Simulation summary

Task: estimate the PBEsol result for Pd3ZnO6 in Cmmm.
Answer: wavenumber of the lowest-lying optical phonon at the Brillouin zone centre (negative if imaginary) 97.00 1/cm, direction-averaged lattice contribution to the thermal conductivity at 300 K 17.72 W m⁻¹ K⁻¹ and mean phonon thermal conductivity κ$_{ph}$ at 300 K, excluding phonon-isotope scattering 18.33 W m⁻¹ K⁻¹

Q: What does AM05 give for cubic Sr$_3$InO in Pm-3m?
A: The wavenumber of the lowest-lying optical phonon at the Brillouin zone centre (negative if imaginary) is 83.76 1/cm.

Q: What does PET-OMat-S (machine-learned potential) give for Gd3PdRh5In3 in Imm2 (remark: doubtful: the cell and its end members may not have kept one structure)?
A: The mixing energy relative to GdPd$_2$In and GdRh$_2$In in the Fm-3m structure is 7.036 meV/atom.

Task: estimate the PET-OMat-S (machine-learned potential) result for monoclinic NiRhCu$_8$ in P2/m.
Answer: polycrystalline shear wave velocity 2.526 km/s and θ$_D$^el 368.9 K

Q: What does r2SCAN+rVV10 give for rhombohedral Al$_2$S$_3$ (aluminum sulfide) in R-3c (pressurized to 4 GPa)?
A: The calculated direct band gap is 3.197 eV.
Measurements on Al2S3 (P61) at ambient pressure find a band gap of 4.1 eV.

Q: What does PET-MAD-S 1.6 (machine-learned potential) give for cubic CaYAgIn in F-43m?
A: The volume is 25.8 A^3/atom.

Task: estimate the PBEsol result for InSn in P4/mmm (remark: doubtful).
Answer: avg. Fermi velocity v$_F$ 12.05 10⁵ m/s

Task: estimate the r2SCAN result for monoclinic ordered Na$_{0.5}$Li$_{0.5}$MgI$_3$ in Cm.
Answer: mean bond length between the Mg site and its 4 nearest neighbours 2.752 Å

Task: estimate the r2SCAN result for reidite (zirconium silicate) in I4$_1$/a.
Answer: lattice parameter a 4.739 Å, cell parameter along the c axis 10.53 Å, crystal density 5.147 g/cc, mean nearest-neighbour distance 1.732 Å, d$_{min}$(Zr–first shell) 2.148 Å and longest Zr bond length in the first coordination shell 2.273 Å
When it is measured, a = 4.73, c = 10.48 Å (scheelite-type, high-pressure phase) and the density is 5.19 g/cm³ (scheelite type).

Task: estimate the PET-OMAD-S+D3(BJ) (machine-learned potential) result for rhombohedral Sn$_3$SeS$_5$ in R3.
Answer: volume 21.5 A^3/atom

Task: estimate the SevenNet-0 (machine-learned potential) result for TiSi4C5 in P3m1.
Answer: G$_{VRH}$ 89.86 GPa, E$_{VRH}$ 235.0 GPa, second-order elastic constant C$_{11}$ 353.8 GPa, second-order elastic constant C$_{12}$ 143.4 GPa, second-order elastic constant C$_{13}$ 115.8 GPa and second-order elastic constant C$_{33}$ 376.1 GPa

Task: estimate the optB88-vdW result for rhombohedral RbBaSrTlI$_6$ in R3.
Answer: mixing energy relative to RbBa$_2$TlI$_6$ and RbSr$_2$TlI$_6$ in the R3 structure 1.377 meV/atom

Task: estimate the TASK result for orthorhombic K$_2$NaI$_2$Br in Immm.
Answer: calculated energy gap 7.18 eV

Task: estimate the optB86b-vdW result for HfAuCu4 in F-43m (at 2 GPa).
Answer: density of states N(E) averaged over approximately E$_F$ ± 0.2 eV 0.511 states/eV per atom

Q: What does MACE-MPA-0 (machine-learned potential) give for trigonal ordered Hf$_{0.75}$Ti$_{0.25}$P in P3m1 (pressurized to 5 GPa) (remark: without LO-TO splitting)?
A: The top zone-centre optical mode is 369 1/cm.

Q: What does r2SCAN+rVV10 give for monoclinic BiSbSe$_2$Te in P2$_1$/m?
A: The average electron effective mass is 0.15 m_0.

Task: estimate the PBEsol result for rhombohedral Ir$_2$Cu$_2$Ni in R-3m (in the Ir$_2$Cu$_2$Pd lattice).
Answer: total magnetic moment per atom 0.06 μB per atom

Q: What does r2SCAN give for Fr4Na4Te3Se in I4mm?
A: The directionally averaged hole effective mass (harmonic mean) is 0.966 m_0, the largest normal-mode wavenumber at the simulation cell's Brillouin-zone center is 185.0 1/cm and the mixing energy relative to FrNaTe and FrNaSe in the P4/nmm structure is 7.276 meV/atom.

Q: What does r2SCAN give for tetragonal AlHf$_4$N$_4$ in I4/m (pressurized to 4 GPa)?
A: The calculated energy gap is 0.00 eV.

Task: estimate the r2SCAN result for orthorhombic MgCu$_2$SiSe$_4$ in Pmn2$_1$ (shear strain of +2.25% between the [010] and [100] directions).
Answer: ε$_s$ 9.0

Task: estimate the LDA (VWN) result for hexagonal Au$_2$Sb in P6$_3$/mmc.
Answer: calculated energy gap 0.00 eV

Q: What does r2SCAN give for orthorhombic Sr$_2$Mg$_3$O$_5$ in Immm?
A: The bulk modulus is 115 GPa.

Q: What does LDA+SOC give for Pd2Pt2Al in C2/m (on the lattice of Ni2Pt2Al)?
A: The density of states N(E) averaged over approximately E$_F$ ± 0.2 eV is 0.689 states/eV per atom.

Q: What does PBEsol give for triclinic Zr$_3$CuAu$_2$Ga$_3$Sn$_3$ in P-1?
A: The volume is 18.4 A^3/atom.